{"formula": "MgSbO3", "sg": "R3", "case": "no spin", "xc": "r2SCAN", "formation energy from the elements [eV/atom]": -1.99}
{"formula": "AlSb3O6", "sg": "Cmc21", "xc": "r²SCANh", "calculated smallest valence-to-conduction band separation at the same k-point [eV]": 4.22, "calculated band gap including spin-orbit coupling [eV]": 4.13, "density [g/cm3]": 5.15, "ΔE vs. competing phases [meV per atom]": 186}
{"formula": "Nd2PbO", "sg": "P4/nmm", "xc": "HSE06", "remark": "4f levels left out", "calculated E_gap [eV]": 0.00}
{"formula": "Sr2Co(SeO3)3", "sg": "P-1, triclinic", "xc": "r²SCAN+U", "magnetic moment [Bohr magnetons per atom]": 0.00}
{"formula": "ordered Mg0.5Zn0.5SiP2", "sg": "I-4, tetragonal", "xc": "r2SCAN", "G-modulus [GPa]": 47, "elastic modulus (E) [GPa]": 119}
{"formula": "B1 holmium monoselenide", "xc": "r2SCAN", "formation energy from the elements [eV/atom]": -1.99}
{"formula": "Mn2In2Ge(01-11) surface", "sg": "P-3m1, trigonal", "xc": "r2SCAN", "work function Φ [eV]": 4.01}
{"formula": "ScTi2N3", "sg": "P-3m1, trigonal", "xc": "r2SCAN", "r2SCAN resistivity of a square wire of width 8 nm at 300 K, including any spin-orbit correction [μΩ·cm]": 34.8, "Drude relaxation time at 300 K (r2SCAN, with any spin-orbit correction) [fs]": 6.9, "ρph(77 K) from Ziman's formula (r2SCAN, with any SOC correction) [μΩ·cm]": 2.01, "plasma energy ħω_p calculated with r2SCAN, including any SOC shift [eV]": 5.12, "phonon-limited TCR at 300 K (r2SCAN, including any SOC correction) [% per K]": 0.449, "ratio of the resistivity along the least conductive direction to that along the most conductive": 1.56}
{"formula": "Ba2SnSe3F2", "sg": "Pnma", "xc": "HSE06", "calculated E_gap [eV]": 2.77, "measured": "Ba2SnSe3F2 (orthorhombic): band gap 2.49 eV"}
{"formula": "GdMnSi", "sg": "P4/nmm", "xc": "r²SCAN+DMFT at 600 K with a fixed double counting", "T_vis of a 10 nm metal film from DMFT [%]": 32, "PM-phase bandgap Eg in the DMFT calculation of optical spectra [eV]": 0.0, "DMFT optical spectral weight below 0.5 eV relative to band theory [%]": 65, "optical absorption coefficient α at λ = 5000 nm (DMFT) [per μm]": 22.2, "DMFT reflectance at 5000 nm [%]": 80, "flat-surface solar absorptivity calculated by DMFT [%]": 48.8}
{"formula": "SbS2", "sg": "P21, monoclinic", "xc": "phonons at Γ and the response to a field (r²SCAN+rVV10)", "static relative permittivity supplied to AMSET": 25.9, "ħω_po [meV]": 25}
{"formula": "LiTi3Te6", "sg": "P-31m, trigonal", "xc": "LDA", "bulk modulus B0 [GPa]": 37}